{"formula": "InS", "sg": "C2/m", "case": "neutral S-on-In antisite, under +1% of biaxial strain in the (001) plane, 36-atom cell", "xc": "r²SCAN+rVV10", "total spin moment ms of the cell [μ_B]": 0.980, "maximum local spin moment [μ_B]": 0.197}
{"formula": "SrAgSeF", "sg": "No. 129", "case": "(100)-oriented surface, 6.3 Å thick film", "xc": "PET-OMAD-S+D3(BJ) (machine-learned potential)", "surface formation energy [J m⁻²]": 1.12}
{"formula": "ZrTiO4", "sg": "P21", "case": "(100) surface, 9.9 Å film", "xc": "hybrid DFT (HSE06)", "valence band maximum below the vacuum level [eV]": 8.25}
{"formula": "PdNiGeSi", "sg": "P21/m", "case": "(010) surface, 5.1 Å film", "xc": "DFT (LDA)", "remark": "doubtful: it includes the strain energy of another functional's geometry", "surface formation energy [J m⁻²]": 1.75}
{"formula": "Nb3W3C5", "sg": "No. 8", "xc": "optB88-vdW", "D(E) averaged from about 0.4 eV below to about 0.4 eV above EF [states/eV per atom]": 0.432}
{"formula": "MgZnO2", "sg": "Pmc21", "case": "(010) surface, 11.2 Å film", "xc": "DFT (PBEsol)", "surface formation energy [J m⁻²]": 1.31}
{"formula": "PbSn4SeTe4", "sg": "No. 42", "case": "antimony replacing tellurium (Sb_Te) (site 2 of 4), 1/12 substitution", "xc": "DFT (PBE)", "remark": "doubtful", "total spin moment ms of the cell [μ_B]": 0.378, "maximum local spin moment [μ_B]": 0.074}
{"formula": "As2Se3", "sg": "P21/c", "case": "sheet, 2 layers", "xc": "PBE+D3(BJ)", "mean NN distance [Å]": 2.427, "separation of the outermost nuclei along the surface normal [Å]": 8.045, "avg. interlayer spacing [Å]": 4.882}
{"formula": "PtPd2NiSi4", "sg": "No. 6", "xc": "RPBE", "D(E) averaged from about 0.4 eV below to about 0.4 eV above EF [states/eV per atom]": 0.288}
{"formula": "B11 ZrAg", "sg": "P4/nmm", "case": "(110) surface, 4.9 Å film", "xc": "DFT (LDA)", "D(E) averaged from about 0.2 eV below to about 0.2 eV above EF [states/eV per atom]": 1.129}
{"formula": "WGeSn", "sg": "No. 12", "xc": "DFT (r2SCAN)", "remark": "doubtful: it includes the strain energy of another functional's geometry", "formation energy per atom [eV atom⁻¹]": 0.34}
{"formula": "HfTa2C3", "sg": "P-3m1", "case": "neutral Hf vacancy, 24-atom cell", "xc": "DFT (r2SCAN)", "D(E) averaged from about 0.4 eV below to about 0.4 eV above EF [states/eV per atom]": 0.236}
{"formula": "CuPt-type InAlP2", "case": "(11-20)-oriented surface, 6.1 Å thick film", "xc": "PBEsol+D3(BJ)", "surface formation energy [J m⁻²]": 1.12}
{"formula": "zinc-blende aluminum nitride", "case": "germanium replacing aluminum (Ge_Al), 1/27 substitution", "xc": "PBE+D3", "remark": "doubtful", "total spin moment ms of the cell [μ_B]": 0.000, "maximum local spin moment [μ_B]": 0.000}
{"formula": "Sb2Se2Te", "sg": "No. 160", "case": "atomically thin sheet, 1 layer thick", "xc": "hybrid DFT (HSE06)", "remark": "doubtful", "valence band maximum below the vacuum level [eV]": 5.73}
{"formula": "RbAgHfTe3", "sg": "P21/m", "case": "(010) surface, 6.2 Å film", "xc": "PW91", "remark": "doubtful: it includes the strain energy of another functional's geometry", "surface formation energy [J m⁻²]": 0.42}